Simulation summary

Task: estimate the HSE06 (on a learned potential's structures, which DFT didn't relax again where its forces were small, with any size correction from that potential's own relaxations, and in HSE06's lattice) result for SrO2 (space group I4/mmm, #139) (ion: Cu, by: interstitial, directions: 1) (remark: here with no correction for the supercell's size).
Answer: HSE06 migration barrier of interstitial Cu along the lowest-energy path 0.03 eV

Q: What does HSE06 (on a learned potential's structures, which DFT didn't relax again where its forces were small, with any size correction from that potential's own relaxations, and in HSE06's lattice) give for AcBiAl2O6 (space group Pmc2_1, #26)?
A: The HSE06 migration barrier of interstitial Cu along the lowest-energy path is 1.74 eV.